Computed values

* CePdBi [F-43m]: r2SCAN+rVV10 and HSE06 (remark: signs depend on the cell's orientation) piezoelectric stress coefficient e14 0.16 C/m2
* CuInSe4Sn [I-4, #82], T/K = 300: r2SCAN+rVV10 κ_L along a 3.5 W/m·K, b-direction phonon thermal conductivity k_ph 3.5 W/m·K, κ_L along c 4.8 W/m·K
* K2LiO4V [C2/m, #12]: r2SCAN dω_max/dP 5.7 cm-1/GPa, Gruneisen parameter of the highest phonon mode 0.26, bulk modulus 40 GPa
* Ag2In2SiS6 [Cc]: r2SCAN per-axis rms displacement of Ag atoms from equilibrium at 298 K 0.182 Å, per-axis rms displacement of In atoms from equilibrium at 298 K 0.121 Å, per-axis rms displacement of Si atoms from equilibrium at 298 K 0.101 Å, per-axis rms displacement of S atoms from equilibrium at 298 K 0.123 Å
* AsF5Sr [Pbcm, #57]: r2SCAN mass-specific isochoric heat capacity at 298 K 0.591 kJ/(kg K)
* CrInO6Sb [P42nm, #102], T/K = 300: r2SCAN+U phonon frequency below which 50% of the heat is carried for a grain size of 100 nm 100 cm-1, phonon frequency below which 90% of the heat is carried for a grain size of 100 nm 221 cm-1
* AsBaBiCa2 [P4mm, #99], holes: HSE06+SOC Seebeck coefficient S at T = 300 K and doping concentration 1e+18 cm⁻³ 509 μV/K, Seebeck coefficient S at T = 300 K and doping concentration 1e+19 cm⁻³ 313 μV/K, Seebeck coefficient S at T = 300 K and doping concentration 1e+20 cm⁻³ 136 μV/K, Seebeck coefficient S at T = 300 K and doping concentration 1e+21 cm⁻³ 49 μV/K
* AlGaMgO4 [P4122, #91], T/K = 600: r2SCAN single-grain lattice thermal conductivity κ_l (a axis, 100 nm grain) 6.3 W/m·K, b-axis κ_ph within one 100 nm crystallite 6.3 W/m·K, c-axis lattice thermal conductivity of a single 100 nm grain 7.0 W/m·K
* Ca6MnO8 [Fm-3m]: r2SCAN+U mass-specific isochoric heat capacity at 298 K 0.713 kJ/(kg K)
* Cu2C5NH4SBr [Pc, #7]: r2SCAN centre of the most intense infrared absorption band 1610 cm-1, highest infrared intensity among the vibrational modes 491 km/mol, summed IR intensity ΣI_IR 1324 km/mol, maximum polar LO phonon wavenumber 3186 cm-1
* ordered Mg0.2Cd0.8Se [R3m, #160]: r2SCAN+rVV10 and r2SCAN (remark: signs depend on the cell's orientation) piezoelectric strain coefficient d15 4.8 pC/N, piezoelectric strain coefficient d22 4.4 pC/N, piezoelectric strain coefficient d31 3.0 pC/N, piezoelectric strain coefficient d33 -6.0 pC/N
* indium antimonate (InSbO4) [Cmmm, #65], T/K = 600: r2SCAN single-grain lattice thermal conductivity κ_l (a axis, 100 nm grain) 11 W/m·K, b-axis κ_ph within one 100 nm crystallite 5.7 W/m·K, c-axis lattice thermal conductivity of a single 100 nm grain 14 W/m·K
* Ag2BaSSe [I4cm, #108]: r2SCAN+rVV10 spontaneous electric polarisation (P_s) 29.4 μC/cm², ferroelectric switching barrier (upper bound) 45.3 meV per atom, upper bound to the double-well depth of the polar distortion 45.3 meV per atom, intrinsic coercive field E_c (upper bound) 15.6 MV/cm, energy of the nonpolar reference structure relative to the polar phase 45.3 meV per atom
* 15R-carborundum, holes: r2SCAN+SOC maximum S²σ/τ at 300 K 13 ×10¹⁰ W/(m K² s), maximum S²σ/τ at 600 K 33 ×10¹⁰ W/(m K² s), maximum S²σ/τ at 900 K 54 ×10¹⁰ W/(m K² s)
* HfSiO4 [I41/amd], holes: r2SCAN+SOC maximum S²σ/τ at 300 K 9.3 ×10¹⁰ W/(m K² s), maximum S²σ/τ at 600 K 33 ×10¹⁰ W/(m K² s), maximum S²σ/τ at 900 K 54 ×10¹⁰ W/(m K² s)
* ordered CdTe0.25Se0.5S0.25 [I-42m, #121], conduction-band electrons: HSE06+SOC Seebeck coefficient S at T = 300 K and doping concentration 1e+18 cm⁻³ -226 μV/K, Seebeck coefficient S at T = 300 K and doping concentration 1e+19 cm⁻³ -78 μV/K, Seebeck coefficient S at T = 300 K and doping concentration 1e+20 cm⁻³ -22 μV/K